[r²SCAN with HSE06 band edges + a hydrogenic model with r²SCAN's band mass] zinc-blende Ge0.5Si0.5, point defect B_Ge, at the chemical-potential limit giving the lowest formation energy, Δμ(B) = -0.06 eV, Δμ(Ge) = 0 eV (elemental references) (remark: not checked against measurements): defect formation energy at the valence band maximum (q = 0) = 1.04 eV
[r²SCAN+rVV10 with HSE06 band edges] ZnTe (F-43m), In on Zn's site, in the growth that favours it most, with chemical potentials relative to the elements of 0 eV for In and -0.19 eV for Zn (remark: not checked against measurements): defect formation energy at the valence band maximum (q = +1) = -0.65 eV, defect formation energy at the valence band maximum (q = -1) = 3.15 eV
[r²SCAN with HSE06 band edges] cubic BAs (F-43m), Ni on B's site, in the growth that favours it most, with chemical potentials relative to the elements of -0.82 eV for Ni and -0.24 eV for B (remark: not checked against measurements): defect formation energy at the valence band maximum (q = +1) = 2.22 eV, defect formation energy at the valence band maximum (q = 0) = 2.56 eV, defect formation energy at the valence band maximum (q = -1) = 3.44 eV, defect formation energy at the valence band maximum (q = -2) = 5.21 eV, formation energy with the Fermi level at midgap = 2.53 eV
[r²SCAN with HSE06 band edges + a hydrogenic model with r²SCAN's band mass] CuAu-ordered Ga0.5Al0.5As (P-4m2), point defect Zn_Al, chemically ordered alloy, growth conditions giving the lowest formation energy, Δμ(Zn) = -0.22 eV, Δμ(Al) = -1.03 eV with respect to elemental Zn and Al (remark: not checked against measurements): defect formation energy at the valence band maximum (q = 0) = 0.78 eV
[r²SCAN with HSE06 band edges + a hydrogenic model with r²SCAN's band mass] bixbyite In2O3, point defect Ta_In, 24d site, 6 oxygen neighbours, average distance 2.19 Å, growth conditions that minimize the formation energy, with tantalum at -3.48 eV and indium at -0.02 eV relative to the pure elements (remark: not checked against measurements): defect formation energy at the valence band maximum (q = +1) = -2.99 eV, defect formation energy at the valence band maximum (q = 0) = -0.41 eV
[r²SCAN+rVV10 with HSE06 band edges] zinc-blende AlSb, point defect H_Sb, at the chemical-potential limit giving the lowest formation energy, Δμ(H) = -0.71 eV, Δμ(Sb) = -0.48 eV (elemental references) (remark: not checked against measurements): defect formation energy at the valence band maximum (q = +2) = 2.66 eV, defect formation energy at the valence band maximum (q = +1) = 3.29 eV, defect formation energy at the valence band maximum (q = 0) = 3.57 eV, defect formation energy at the valence band maximum (q = -1) = 4.54 eV, defect formation energy at the valence band maximum (q = -2) = 5.56 eV, formation energy with the Fermi level at midgap = 3.57 eV
[r²SCAN with HSE06 band edges + a polaron self-interaction correction] B-Ta2O5, point defect F_O, occupying the 8f lattice site, whose first shell has 2 tantalum atoms at 1.92 Å on average, under growth best suited to forming it, with element-referenced chemical potentials of -4.48 eV (fluorine) and -4.29 eV (oxygen) (remark: not checked against measurements): defect formation energy at the valence band maximum (q = 0) = 0.56 eV
[HSE] tungstenite (WS2) (P6_3/mmc), point defect Zn_W, chemical potentials referenced to the elemental phases (remark: a hybrid suits this metal reservoir poorly; not checked against measurements): defect formation energy at the valence band maximum (q = 0) = 5.42 eV